Calculated properties

Ni3AgBa2F12 in #12
functional: r2SCAN+U
electron mass (along a): 5.9 m_e
electron mass (along b): 20 m_e

YEr2TbN4 in #10
functional: r²SCAN
electron mass (along b): 0.19 m_e
electron mass (across that direction): 0.20 m_e

V2TaO6 in #38
functional: r2SCAN+U
electron mass (along c): 2.9 m_e
electron mass (along b): 9.4 m_e
electron mass (along a): 10 m_e

Tl2C2O4 in #14
functional: r²SCAN
electron mass (along c): 1.2 m_e
electron mass (along b): 1.7 m_e
electron mass (normal to the bc plane): 9.7 m_e

CsHfON in Pca21
functional: r²SCAN
electron mass (along c): 0.76 m_e
electron mass (along a): 0.98 m_e
electron mass (along b): 8.5 m_e

PdZn2F8 in #12
functional: r²SCAN
electron mass (normal to the bc plane): 2.0 m_e
electron mass (along b): 4.0 m_e
electron mass (along c): 40 m_e

MnCl2·4H2O in #14
functional: r2SCAN+U+rVV10
electron mass (at 6° from the normal to the ab plane): 0.42 m_e
electron mass (at 6° from a): 0.43 m_e
electron mass (along b): 0.44 m_e

VPb2F8 in #12
functional: r2SCAN+U
electron mass (along c): 15 m_e